Q: What does r²SCAN give for Hf-site Sc neighboring O-site N (Sc_Hf–N_O) in ZrHfO₄ in Pc (polar ortho. phase, Hf and Zr (001) planes stacked alternately, O site of coordination number 3, net charge 0, C1 defect symmetry)?
A: The bond length N-O (at the defect) is 1.520 Å and the net spin moment is 0 μB.

Task: estimate the r2SCAN+rVV10 result for 5-atom Ti cluster on CH₃-covered Si(111) with full coverage of one CH₃ on each top-layer Si atom (putative global minimum, unreacted with the surface) (remark: this method missed its lab check; may include a change of the surface itself; includes a change of depth between the clusters; rests on an intact structure that is metastable against reacting with the surface).
Answer: energy to split into adsorbed clusters of 3 and 2 atoms 3.29 eV

Task: estimate the GGA-PBEsol result for the band of the C-H stretch of CH3 bonded to N (the highest in wavenumber of 3 such; 2 modes per cell) at the reacting site after the step SiMe3* → SiMe2* + Me* (earlier: SiMe3(NMe2) dissociates at its bond to NMe2) on Ru(0001) (clean) (cell covering 1.0 square nanometres) (remark: such values missed their lab check in r2SCAN+rVV10; the product may have lower forms).
Answer: harmonic wavenumber (intensity-weighted mean) 2901 cm-1

Task: estimate the r2SCAN ΔSCF on r2SCAN+rVV10 geometries result for an F atom (in F4Mo; bonded to Mo, and to Ga of the surface; F-Mo 1.99 Å, F-surface Ga 1.94 Å) of reacted MoF6 (split into F4Mo (on Ga and O) and 2 × F (on Ga)) on adsorbate-free β-Ga₂O₃(010) (θ = 0.73 nm⁻²) (remark: not checked against measurements; the surface is metastable, as it has a lower form; other products may be lower; less sure, as electrons probably drifted into a level that the hole pulls down).
Answer: core-level F 1s binding-energy shift (relative to F bonded to Mo in gaseous MoF6) -1.41 eV and final-state (screening) part of the F 1s shift (relative to F bonded to Mo in gaseous MoF6) -1.10 eV

Q: What does rev-vdW-DF2 give for an ordered monolayer of the carboxylic acid C7HF5O2 (R-COOH → RCOO* + H*, R = pentafluorophenyl, H* on a surface anion) on pristine α-Al₂O₃(0001) (2.56 × 10¹⁴ molecules/cm², 1 per cell) (remark: this kind of calculation missed its lab check; such changes were mostly too negative)?
A: The change in work function on coating (the step in the vacuum level, with no band bending) is 0.11 eV.

Q: What does r²SCAN give for As-site O neighboring As-site O (O_As–O_As) in zinc-blende GaAs (charge +2, C2v symmetry, local vibrational mode: the 6th highest of 6) (remark: may lie within the host's longitudinal optical band)?
A: The share of the mode's kinetic energy (on a Ga 2.03 Å from the defect's O, the lower in share of 2 such) is 0.06 and the angle of the motion from a ⟨111⟩ direction (for one of the defect's two O) is 11 degrees.

Q: What does HISS give for missing O atom near the interface of a SiO₂ film on Si(110) (2.6 Å into the amorphous SiO₂ from interface 2, site bonded to 2 Si, EF at the VBM of Si, vs. O₂ molecules) (remark: one site in one model; the carrier is trapped on other atoms nearby; its rebonding leaves an atom further out short of a bond; not checked against measurements)?
A: The formation energy (charge +1) is 6.23 eV.

Task: estimate the HSE06 ΔSCF on r2SCAN geometries result for the O atom (of those within 4 Å) whose 1s level changes most at an O vacancy holding one H (charge +1) in amorphous Ga-Zn oxide (Ga:Zn = 2:1) (remark: not checked against measurements; a learned potential made the glass; without the cell's charged background, about 0.2 eV higher per unit of positive charge; some sites include a lasting rearrangement of the glass).
Answer: core-level O 1s binding-energy shift (relative to its element's mean in the defect-free film, mean over 25 sites) 0.23 eV, core-level O 1s binding-energy shift (relative to its element's mean in the defect-free film, lowest of 25 sites) -0.89 eV, core-level O 1s binding-energy shift (relative to its element's mean in the defect-free film, highest of 25 sites) 1.22 eV, core-level O 1s binding-energy shift (relative to its element's mean in the defect-free film, mean over the 7 sites where it's bonded to 2 Ga and 1 Zn) -0.05 eV, core-level O 1s binding-energy shift (relative to its element's mean in the defect-free film, mean over the 3 sites where it's bonded to 2 Ga and 2 Zn) 0.52 eV and core-level O 1s binding-energy shift (relative to its element's mean in the defect-free film, mean over the 8 sites where it's bonded to 3 Ga) 0.71 eV

Q: What does r2SCAN+rVV10 + spin-orbit coupling give for N adatom on freestanding monolayer 1T-HfSe₂ (remark: the same atoms are lower as another defect; such values missed their lab check)?
A: The transition level above valence band (+1/0) is -0.10 eV, the transition level below conduction band (+1/0) is 0.88 eV and the transition level relative to the vacuum level (+1/0) is -5.81 eV.

Q: What does transition-state theory on HSE06-D3(BJ)//r2SCAN+rVV10 give for the etch step (*Ge)(*GeF)GeF2 + HCl(g) → (*Ge)GeClF2 + *GeHF (HCl breaking the Ge-Ge chain bond; once the site has reacted with 1 F2) on Ge(110) surface with each topmost Ge atom bonded to one F atom (computational cell spanning 1.36 nm² in the surface plane) (remark: r2SCAN+rVV10 missed its lab check on barriers)?
A: The log10 of the rate of crossing the barrier in s⁻¹ (from the gas at 1 Torr, per free site, 25 °C) is -17.2, the log10 of the rate of crossing the barrier in s⁻¹ (from the gas at 1 Torr, per free site, 250 °C) is -8.4, the log10 of the rate of crossing the barrier in s⁻¹ (from the gas at 1 Torr, per free site, 600 °C) is -3.5, the log10 of the rate constant of crossing the barrier in s⁻¹ (from the adsorbed state, 25 °C) is -12.5, the log10 of the rate constant of crossing the barrier in s⁻¹ (from the adsorbed state, 250 °C) is -1.7 and the log10 of the rate constant of crossing the barrier in s⁻¹ (from the adsorbed state, 600 °C) is 4.0.

Q: What does PBEsol on HSE06 geometries give for Al-site Mn (Mn_Al) in wurtzite AlN in P6₃mc (charge -1, spin 5/2, about C3v symmetry, nucleus: Al with 4 N at 1.85 to 1.90 Å, 3.09 Å from the atom with the most spin, mean of 3 alike) (remark: the isotropic part lacks core polarization)?
A: The isotropic ²⁷Al hyperfine coupling a is 3.31 MHz and the axial ²⁷Al hyperfine coupling b (A∥ = a + 2b) is 0.64 MHz.

Q: What does r2SCAN-D4//ωB97X-D3(BJ) give for the gas-phase adduct of Pt(CH₃)₂(CO) with Cl₂ preceding oxidative addition to form Pt(CH₃)₂Cl₂(CO) (multiplicity: singlet) (remark: not checked against measurements)?
A: The enthalpy at 298 K relative to the separated reactants is -51.4 kJ/mol.

Task: estimate the GGA-PBEsol result for anti-site disordering in YAl₃ in P6₃/mmc (long-range order parameter S = 0.75, with 1 fully ordered and 0 fully disordered) (remark: the lattice partly rebuilt itself on relaxing).
Answer: shortest distance from Y to the nearest Y 2.90 Å, shortest distance from Y to the nearest Al 2.76 Å and shortest distance from Al to the nearest Al 2.47 Å

Task: estimate the r2SCAN+rVV10 result for a T-phase (P4mm) BaTiO₃ (001) layer between two grounded Pt (001) contacts (17 cation planes thick, ending in BaO, fcc Pt strained to fit the film, abrupt single-domain model, with La in place of all the outermost cations at its top interface, polarized away from the top interface, reached by spontaneous reversal from the opposite polarity, planes counted from the interface that the polarization points away from) (remark: not checked against measurements).
Answer: density of states at the Fermi level in cation plane 7 2.3e-06 per eV per cation, density of states at the Fermi level in cation plane 8 4.1e-06 per eV per cation, density of states at the Fermi level in cation plane 9 1.8e-07 per eV per cation, density of states at the Fermi level in cation plane 10 3.6e-06 per eV per cation, density of states at the Fermi level in cation plane 11 1.1e-07 per eV per cation and density of states at the Fermi level in cation plane 12 4.9e-05 per eV per cation

Q: What does r²SCAN give for ZnO:V (P6₃mc) with [V] = 5.9×10²⁰ cm⁻³ (1.39% of Zn sites) (neutral dopants in a periodic supercell, undoped r2SCAN lattice parameters) (remark: not checked against measurements)?
A: The change from spin-orbit coupling in the Fermi level's depth in the band (undoped host with as many electrons in rigid bands) is 0.000 eV.

Q: What does r2SCAN+rVV10 give for the reaction O-H* + O-Zr(OH)3* → (O)2Zr(OH)2* + H2O (condensation; following O-H* + ZrCl4 → O-ZrCl3* + HCl and then O-ZrCl3* + H2O → O-ZrCl2(OH)* + HCl and then O-ZrCl2(OH)* + H2O → O-ZrCl(OH)2* + HCl and then O-ZrCl(OH)2* + H2O → O-Zr(OH)3* + HCl; the grafted Zr is bonded to two O and one OH of the surface) on monoclinic HfO₂(-111) ALD starting surface with 2.3 terminal hydroxyls and 2.3 bridging hydroxyls (OH) per nm² (cell cross-section 1.31 nm² parallel to the surface) (remark: not checked against measurements)?
A: The activation barrier is 0.90 eV, the reverse barrier (from the adsorbed products) is 0.09 eV and the overall barrier (largest rise from any state to a later one, desorption included) is 2.10 eV.